{"compound": "AlInSc2N4", "space_group": "Cmmm", "system": "cadmium replacing scandium, 1 in every 8 substituted", "method": "mBEEF", "remark": "doubtful: it includes the strain energy of another functional's geometry", "substitution energy [eV]": 6.9}
{"compound": "InCu3", "space_group": "I4/mmm", "system": "palladium replacing copper (site 2 of 2), 1 in every 24 substituted", "method": "r2SCAN", "substitution energy [eV]": -0.9}
{"compound": "wurtz-stannite CdCu2SiS4", "system": "platinum replacing cadmium, 1 in every 4 substituted", "method": "PBEsol", "substitution energy [eV]": 2.0}
{"compound": "Zr5Te6", "space_group": "P-3m1", "system": "tin replacing zirconium (site 4 of 4), 1 in every 15 substituted", "method": "r2SCAN", "substitution energy [eV]": 2.7}
{"compound": "PbPdYb", "space_group": "P-62m", "system": "zirconium replacing ytterbium, 1 in every 9 substituted", "method": "OFR2", "remark": "doubtful: it includes the strain energy of another functional's geometry", "substitution energy [eV]": 0.9}
{"compound": "Al4GaIn2P7", "space_group": "Imm2", "system": "thallium replacing indium, 1 in every 4 substituted", "method": "PBEsol", "substitution energy [eV]": 0.9}
{"compound": "SnGe2SiSe8", "space_group": "P2", "system": "In substituting for Ge (site 2 of 2), 1 in 8", "method": "PBEsol", "substitution energy [eV]": 0.4}
{"compound": "BiCu2YO2Se2", "space_group": "P4mm", "system": "sulfur replacing selenium (site 1 of 2), 1 in every 8 substituted", "method": "LDA", "remark": "doubtful: it includes the strain energy of another functional's geometry", "substitution energy [eV]": -0.4}